Computed values

Al₃GaP₄ [P4̄3m], point defect Gd_Ga, chemically ordered alloy
functional: DD-RSH-CAM
d_NN(Gd–P) at q = 0: 2.67 Å
off-center displacement of Gd (charge state 0): 0.03 Å